Simulation summary

1. KAsF₄ (C2), +0.75% biaxial strain in the (001) plane: PBEsol static dielectric constant 7.2
2. monoclinic AlNbO₄, -1% biaxial strain in the (001) plane: PBEsol static dielectric constant 12.3; vs experiment: unstrained AlNbO4 (C2/m): static permittivity = 12 (ceramic, microwave frequency)
3. sodium hafnium zirconium nitride (Na₂HfZr₃N₆) (Cm): r2SCAN static dielectric constant 35.6
4. cesium rubidium sulfide (Cs₃RbS₂) (P4̄m2), at 0.5 GPa: LDA static dielectric constant 6.6
5. sodium cadmium indium bromide (NaCd₂InBr₆) (R3): PBEsol static dielectric constant 14.0
6. BaSiP2O8 (C2/m), at 1.5 GPa: r2SCAN+D4 static dielectric constant 7.6
7. CsVCl6 (F-43m): PBEsol (remark: doubtful) static dielectric constant 6.3
8. yttrium molybdenum nitride (YMoN₃) (Ama2), -1.5% biaxial strain in the (010) plane: PBEsol static dielectric constant 23.7
9. Ca2VAsO7 (Cm), +0.5% uniaxial strain along [100]: PBEsol static dielectric constant 9.0
10. potassium thallium tantalum selenide (KTl₂TaSe₄) (I4̄2m): N12 static dielectric constant 16.4
11. Rb4GaI5 (I4): PBEsol static dielectric constant 8.6
12. LiTaO3 (P-1): r2SCAN+D3(BJ) static dielectric constant 12.9; vs experiment: LiTaO3 (R3c): static permittivity = 43 (300 K, at 1 MHz)
13. BaSrZrPdO₆ (F4̄3m): r2SCAN (remark: doubtful: two programs disagree under PBEsol) static dielectric constant 28.5
14. Zn₄SSeTe₂ (I4̄2m): PBEsol (remark: doubtful) static dielectric constant 11.1
15. LiZn2ScO4 (I-42m), on the lattice of LiZn2AlO4: PBEsol static dielectric constant 7.7
16. Lu₃ScSe₃O₄ (Amm2), on the lattice of Lu3ScS3O4: PBEsol (remark: doubtful: the k-mesh, or the interpolation on it, may be too coarse) static dielectric constant 34.2
17. beryllium cadmium sulfide (BeCd₄S₅) (I4̄), at 0.5 GPa: PBEsol static dielectric constant 9.6
18. magnesium zinc fluoride (MgZn₂F₆) (P3̄1m), at 12 GPa: PBEsol static dielectric constant 7.1
19. cesium strontium chloride (Cs₂SrCl₄) (I4/mmm), on the lattice of Cs2CaCl4: r2SCAN static dielectric constant 8.8
20. Ruddlesden–Popper Sr₃Ti₂O₇, +2.25% shear strain between [100] and [001]: PBEsol static dielectric constant 127.1; vs experiment: unstrained Sr3Ti2O7 (I4/mmm): static permittivity = 57.9 (ceramic, at 2.5 GHz)
21. CsRbNa₂Ti₂O₆ (Amm2), +2.4% uniaxial strain along [100]: PBEsol static dielectric constant 12.1
22. magnesium selenide (MgSe) (P4₂/mnm): PBEsol static dielectric constant 7.0
23. orthorhombic ZnGeN₂, +0.75% biaxial strain in the (001) plane: r2SCAN static dielectric constant 10.2
24. K₂MgGeSe₄ (I4̄2m), +3.6% biaxial strain in the (110) plane, other dimensions held: r2SCAN static dielectric constant 8.7